formula  space group  system  functional  remark  result
Si(100)-(2×1) with the dangling bond of each dimer atom saturated by H  -  band of the skeletal bend at CH bonded to two C and Hf (the 2nd highest in wavenumber of 3 such; 2 modes per cell) at the reacting site after the step Si-H* + Hf(MeCp)2Me(OMe) → Si-Hf(MeCp)2(OMe)* + CH4, in-plane cell area of 1.2 nm²  r²SCAN+rVV10  the product may have lower forms  weight of the assigned motion in the band 65 %
4H-SiC  P63mc, hexagonal  B atom occupying a C lattice site adjacent to F at an interstitial site (B_C–F_i), 4H polytype, charge -1, spin 1/2, on the quasi-cubic site of C, about Cs symmetry, nucleus: Si with 1 F at 1.88 Å, 3 C at 1.88 to 1.94 Å and 1 B at 2.03 Å, 2.03 Å from the atom with the most spin, mean of 2 alike  r²SCAN on HSE06 geometries  this charge is never the stable one; the isotropic part lacks core polarization  A_iso(²⁹Si) -61.5 MHz; ²⁹Si dipolar hyperfine coupling T (A∥ = a_iso + 2T) -11.8 MHz
(101) surface of α-cristobalite SiO2 with a single-silanol density of 4.9 nm⁻²  -  N atom (in ClH2NOV; bonded to 2 H and V; donating an H bond to O) of the adsorbed product of the step O-VOCl2* + NH3 → O-VOCl(NH2)* + HCl (earlier: VOCl3 binds at O-H and loses Cl as HCl), 0.61 nm⁻² coverage  r²SCAN ΔSCF on r²SCAN+rVV10 geometries  not checked against measurements; the product may have lower forms  nitrogen 1s core-electron binding energy shift (ΔCEBE) from N bonded to 3 H in gaseous NH3 -1.35 eV; ΔBE_initial(N 1s) vs. N bonded to 3 H in NH3(g) 1.47 eV; final-state component ΔE_final of the N 1s shift from N bonded to 3 H in NH3 gas -2.82 eV
bare GaN(10-10)  -  ordered monolayer of the alcohol C4H10O (R-OH → RO* + H*, R = butyl, H* on a surface anion), 3.04 molecules per nm², 1 per cell  BEEF-vdW on rev-vdW-DF2 geometries  this kind of calculation missed its lab check; such changes were mostly too negative  change in work function after coating, taken as the vacuum-level step with band bending neglected -0.23 eV
bare GaAs(110)  -  surface As atom (bonded to 3 Ga, and to Ti of the adsorbate; 0.2 Å below the adsorbate-free surface's top heavy atom) beside the adsorbed product of the step Ti(NMe2)4 → Ti(NMe2)3* + NMe2*, coverage 0.74 per nm²  r²SCAN on r²SCAN+rVV10 geometries  the product may have lower forms  As Bader charge (ground state) -0.88 e; Bader charge on core-ionised As, counting the hole's positive charge -0.88 e
the reaction N2O* → N2* + O* on Mo(110) precovered with 1.7 C6H6 per nm²  -  1.75 nm² cell  optB88-vdW//rev-vdW-DF2  the same calculation in rev-vdW-DF2 missed its lab check on clean surfaces' barriers  reverse activation barrier from the separately adsorbed products 3.20 eV; transition-state energy relative to the gas-phase reactant -3.03 eV
wurtzite AlN  -  aluminum–nitrogen divacancy (V_Al–V_N), spin magnetic moments of 0 and 1 μB in charge states +2 and +1, respectively  r²SCAN  the spin is unsure; may be a broken-symmetry spin state; such barriers missed their lab check, and real ones can be far lower  classical hole capture barrier at charge +1 from the configuration coordinate diagram 0.02 eV; Marcus-theory energy barrier to hole capture, initial charge +1 0.01 eV
exchange reaction Pt(CH3)2(CO)2(g) + SiCl(CH3)3(g) → Pt(CH3)Cl(CO)2(g) + Si(CH3)4(g)  -  -  ωB97X-D3(BJ)  -  reaction entropy change ΔS at 298 K and a pressure of 1 bar -14.4 J/(mol K); ΔZPE_rxn -0.4 kJ mol⁻¹